First-principles data

| compound | method | remark | result |
|---|---|---|---|
| monolayer PtTe2 on Ir(110) | r2SCAN+rVV10 with HSE06 band edges | this method failed a lab check: a barrier's change between two contacts, against spectra | Schottky barrier height for electrons 1.048 eV; Schottky barrier height for holes -0.397 eV |
| Sb(0001)/BaWO4(101) | r2SCAN+rVV10 with HSE06 band edges | - | Schottky barrier height for electrons 3.47 eV |